DFT results

the homogeneous gas-phase protolytic reaction between IrCl₃ and N₂H₄ producing Ir(NH₂NH)Cl₂ and HCl was studied in ωB97X-D3(BJ), where its triplet-path TS entropy, step 2 of 2, at 298 K and 1 bar with respect to infinitely separated reactants equals -176.0 J/(mol K) and its zero-point contribution to the transition-state enthalpy relative to the separated reactants, triplet path, step 2 of 2 equals -2.8 kJ mol⁻¹.